Simulation summary

compound, case, functional, remark, segregation energy ΔE_seg from a bulk Cu substitutional site (negative if bound) [eV]
Se solute atom in the Σ9 (221)/[1-10] symmetric tilt GB of face-centred cubic Cu, "substituting for Cu 1.6 Å from the boundary plane, one solute atom per 0.77 nm²", DFT (r2SCAN), this method missed its lab check, -0.37